Computed values

Formula  Space group  System  Method  Remark  Result
zinc(II) oxide  -  Ag-on-Zn substitution, charge +1, spin 1, about Cs symmetry, nucleus: Zn with 4 O at 1.95 to 1.99 Å, 3.17 Å from the atom with the most spin, mean of 2 alike  HSE06 hybrid DFT  the isotropic part lacks core polarization  isotropic ⁶⁷Zn hyperfine coupling a -4.28 MHz; axial ⁶⁷Zn hyperfine coupling b (A∥ = a + 2b) -0.57 MHz
dissociative electron capture by gaseous NbF2Cl to give NbFCl⁻ and atomic fluorine  -  -  ωB97M-V//ωB97X-D3(BJ)  not checked against measurements; a ground state's spin is unsure  thermochemical threshold energy at 0 K 4.66 eV
α-cristobalite SiO2(101) with 4.9 single silanols per nm²  -  C atom (in C4H13N2Sn; bonded to 3 H and N; one of 4 alike) of the adsorbed product of the step O-Sn(NMe2)3* → O-SnH(NMe2)2* + MeN=CH2 (earlier: Sn(NMe2)4 binds at O-H and loses NMe2 as HNMe2), coverage 0.61 per nm²  r2SCAN ΔSCF on r2SCAN+rVV10 geometries  its lab check passed, but had no case like this; the product may have lower forms  core-level C 1s binding energy (from the vacuum level of the adsorbate-free surface, calibrated to one measured line) 291.61 eV
dissociation of adsorbed NH3 into adsorbed NH2 and H on O-precovered Mo(110) (10.7 O atoms per nm²)  -  A = 1.12 nm²  harmonic transition-state theory on rev-vdW-DF2  this method missed its lab check on clean surfaces' barriers; the layer has a lower arrangement that the search missed; the barrier may be too high, as the path starts above the reactants' lowest state  log10 of the forward rate constant in s⁻¹ (200 °C) 1.1; log10 of the forward rate constant in s⁻¹ (300 °C) 3.1; log10 of the forward rate constant in s⁻¹ (400 °C) 4.4
3C-SiC  F-43m  Hf on C's site, charge +2, Hf relaxed off the site, like an interstitial beside a vacancy, no free-carrier scattering, 1e20 defects/cm³  HSE06 (partly with r2SCAN force constants) + T-matrix and Boltzmann transport  the same calculation in r2SCAN missed its lab check on dopants that give free carriers; the defect's scattering is probably a little low; from a small supercell, whose images affect the defect strongly  mean phonon-defect scattering rate from the force-constant change alone (2 THz) 0.56 ns⁻¹; mean phonon-defect scattering rate from the force-constant change alone (3 THz) 3.4 ns⁻¹; mean phonon-defect scattering rate from the force-constant change alone (4 THz) 15 ns⁻¹; mean phonon-defect scattering rate from the force-constant change alone (6 THz) 270 ns⁻¹; mean phonon-defect scattering rate from the force-constant change alone (8 THz) 230 ns⁻¹; mean phonon-defect scattering rate from the force-constant change alone (12 THz) 220 ns⁻¹
amorphous Al2O3 with 7.2 OH per nm²  -  reaction ethanedithiol → C2H5S2* + H* (by S-H scission; ethanedithiol = 1,2-ethanedithiol), 1.11 nm² cell  r2SCAN+rVV10  this method missed its lab check on barriers; one patch of a glass that a learned potential made; the slab has a lower form  activation barrier (from the adsorbed state) 0.69 eV; transition-state energy (relative to the separated reactants) -0.37 eV
gaseous SnI2  -  name: tin diiodide  ωB97M-V without VV10//ωB97X-D3(BJ)  -  dipole moment 2.41 D
amorphous In-Ga-Zn-O (In:Ga:Zn = 5:1:3)  -  O atom (bonded to 2 In and 2 Zn; 2.28 Å from the defect) at an O vacancy (charge +2; the missing O was bonded to 1 In, 1 Ga and 2 Zn; nearest metals Zn at 2.0 Å, Zn at 2.3 Å, In at 2.6 Å, Ga at 2.9 Å and Ga at 3.2 Å)  r2SCAN meta-GGA  such values missed their lab check; a learned potential made the glass; includes a lasting rearrangement of the glass  quadrupole coupling C_Q of ¹⁷O -1.56 MHz; field-gradient asymmetry η 0.25